First-principles data

* MgIr2Zn6, film with its surfaces parallel to the (11-20) planes, t_film ≈ 7 Å, surface ∥ parent {10-10}_hex, Cd replacing the outermost Zn: DFT-HSE06 E_vac − EF 4.05 eV
* Ni4Au2Si7, film with its surfaces parallel to the (001) planes, about 8 Å thick, with cobalt in place of the outermost nickel: TM electronic density of states near the Fermi level (within about 0.2 eV) 0.583 states/eV per atom
* IrNiCu2Al4 [Cmm2], Pt replacing Ir, sublattice concentration 1/4: rMS-RPBEl electronic density of states near the Fermi level (within about 0.4 eV) 0.273 states/eV per atom
* Sc3AuAl2 [P4/mmm]: r2SCAN+SOC ΔHf -0.62 eV per atom
* (110) Mg3ZnAl surface [C2/m], 12.5 Å slab: r2SCAN+D3(BJ) E_vac − EF 3.70 eV
* HfZrTi2Al3 [Amm2]: DFT-HSE06 (remark: doubtful: it includes the strain energy of another functional's geometry) ΔH_mix relative to Hf2Ti2Al3 (P6/mmm) and Zr2Ti2Al3 (P6/mmm) 0.351 meV/atom
* Ti8In2N4SeS [Imm2]: WC electronic density of states near the Fermi level (within about 0.4 eV) 0.522 states/eV per atom
* Ta4RhGa [I422]: DFT-HSE06 mean atomic volume 16.9 Å3/atom
* KRb2Pb2Cl8 [P-1]: DFT-r2SCAN ΔHf -1.62 eV per atom
* (100) Rb2BaSn2Se4 surface [C2/m], 8.1 Å slab: MS2 conduction band minimum below the vacuum level 3.24 eV
* L12 Fe3Ge, Zn replacing Ge, doped with 12.5% zinc: DFT-r2SCAN a-axis length 3.655 Å, ⟨d⟩ from the doped site to its 12 NNs 2.579 Å, change in average atomic volume -0.916 %
* (0001) hcp hafnium metal surface, 15.0 Å slab: rSCAN electronic density of states near the Fermi level (within about 0.2 eV) 1.006 states/eV per atom
* IrBiO4, (001) film, about 7 Å thick (on the ordered crystal's own axes), with As for the outermost Bi: DFT-HSE06 E_vac − E_VBM 6.39 eV
* ordered CdS0.5Te0.5 [P3m1], Sb replacing S (site 2 of 3), sublattice concentration 1/9: DFT-r2SCAN a-axis length 4.410 Å, lattice constant c 21.76 Å, ⟨d⟩ from the doped site to its 4 NNs 2.754 Å, change in average atomic volume 1.183 %
* Rh5InAl4 [P4/mmm], (101) surface, 8.7 Å film: r2SCAN+D3(BJ)-ATM electronic density of states near the Fermi level (within about 0.2 eV) 0.373 states/eV per atom
* Ga2S2Te [I4_1md], As replacing Te, sublattice concentration 1/6: DFT-r2SCAN ΔE_sub 1.28 eV